Ti-Mn compound Ti$_5$Mn$_4$ (P$\bar{3}$m1) / r²SCAN / optical dielectric constant (real part, 633 nm): 3.7 / optical dielectric constant (imaginary part, 633 nm): 16